DFT results

[r2SCAN on r2SCAN+rVV10 geometries] hydroxylated m-HfO2(-111) with 2.3 terminal OH, 2.3 bridging OH and 2.3 H2O per nm², F atom (in C4F5; bonded to C; F-C 1.31 Å; one of 2 alike) of reacted hexafluorobutadiene (split into F (on Hf) and C4F5 (on O)), at a coverage of 0.76/nm² (remark: other products may be lower): Bader charge of F (ground state) = -0.65 e, Bader charge of F (with the core hole, counting its charge) = 0.07 e, adsorbate's gain of Bader electrons with the core hole (which overstates the charge transfer) = 0.15
[DFT-r2SCAN] 4H-silicon carbide, pair made of F substituting for C and a Si vacancy (F_C–V_Si), 4H polytype, charge -3, on the Si site with 4 C at 1.88 to 1.89 Å and the C site with 4 Si at 1.88 to 1.90 Å, atom: F with 1 Si at 1.62 Å, part of the defect: Bader charge of F (ground state) = -0.91 e
[r2SCAN on r2SCAN+rVV10 geometries] H-terminated Si(111) (one H per top-layer Si atom), F atom (bonded to Ta; F-Ta 1.84 Å) of intact adsorbed TaF5, at a coverage of 0.87/nm²: Bader charge of F (ground state) = -0.60 e, Bader charge of F (with the core hole, counting its charge) = 0.08 e, adsorbate's gain of Bader electrons with the core hole (which overstates the charge transfer) = 0.16